[r2SCAN meta-GGA] Mo substituting for Al at the (101)[010] symmetric tilt grain boundary in θ-CuAl2, substituting for Al 3.5 Å from the boundary plane, one solute atom per 0.92 nm² (remark: not checked against measurements; a lower structure of the clean boundary exists): segregation energy from a substitutional site in bulk CuAl2 (negative if bound) = 0.12 eV